{"compound": "reaction WO2Cl2(g) + 3/11 chd(g) → W(s) + 3/11 CO2(g) + 15/11 CO(g) + 2 HCl(g) + 1/11 H2O(g)", "system": "chd: 1,3-cyclohexadiene", "method": "r2SCAN+rVV10//rev-vdW-DF2", "remark": "this method missed its lab check, putting depositions too far uphill", "electronic contribution to the reaction energy [eV]": 3.36, "free energy of reaction, ΔGr, at 200 °C and a partial pressure of 1 bar for each gas [eV]": 1.49, "free energy of reaction, ΔGr, at 300 °C and a partial pressure of 1 bar for each gas [eV]": 1.15, "free energy of reaction, ΔGr, at 400 °C and a partial pressure of 1 bar for each gas [eV]": 0.81}
{"compound": "a free-standing (001) film of 2 cation layers cut from monoclinic (P21/c) Hf0.5Zr0.5O2", "system": "Hf and Zr in alternate planes, with 2 H2O taken up on each face per 27 Å² cell", "method": "HSE06 on r2SCAN+rVV10 geometries", "remark": "the same calculation in r2SCAN+rVV10 missed its lab check", "γ_surf (mean of both faces, relative to the crystal and free H2O at 0 K) [J/m2]": 0.03}
{"compound": "amorphous gallium zinc oxide with an atomic Ga:Zn ratio of 1:5", "system": "Ga atom (bonded to 4 O at 1.82 to 1.90 Å), no defects, quench #5", "method": "r2SCAN with semicore states", "remark": "such values missed their lab check; a learned potential made the glass", "gallium-71 quadrupolar coupling C_Q [MHz]": 13.5}
{"compound": "cubic Y2O3", "system": "antimony dopant on an yttrium site (Sb(Y)), charge +1, spin 1/2, on the Y site with 6 O at a mean 2.28 Å, about C3 symmetry, nucleus: Y with 6 O at 2.24 to 2.33 Å, 4.01 Å from the atom with the most spin, mean of 3 alike", "method": "PBEsol on HSE06 geometries", "remark": "this charge is never the stable one", "spin density integrated over the atom's Voronoi cell [electrons]": 0.004}